Calculated properties

With RPA@PBEsol//r2SCAN+rVV10, we obtain for acetylacetone (enol) adsorbed on bare α-Al2O3(0001) (not dissociated, surface concentration 0.73E14 cm-2) (remark: at best metastable, as a reacted form is lower in r2SCAN+rVV10) an adsorption energy, negative when adsorption is favourable of -1.75 eV. With r2SCAN-D4//PBE0-D3(BJ), we obtain for the gas-phase reaction AgCl(NH3) → AgCl + NH3 (remark: not checked against measurements) a reaction enthalpy for bond cleavage at 298 K of 133.9 kJ/mol. Calculations on *CHCHCHO + *O → *CHCHCO + *OH on Cu(111) with r2SCAN+rVV10//rev-vdW-DF2 (remark: the same calculation in rev-vdW-DF2 missed its lab check) yield an E$_{a}$ relative to separately adsorbed reactants of 1.20 eV. With PBEsol (partly with r2SCAN force constants) + T-matrix and Boltzmann transport, we obtain for Ni on Sn's site in rutile SnO2 [P42/mnm] (neutral, 1e20 defects/cm³, averaged over directions) (remark: the same calculation in r2SCAN missed its lab check) a lattice thermal conductivity κ$_{L}$ at 300 K in the mass-only approximation for defect scattering of 35.2 W/m-K and a phonon thermal conductivity at 300 K with defect-induced force-constant changes but no mass difference of 32.4 W/m-K.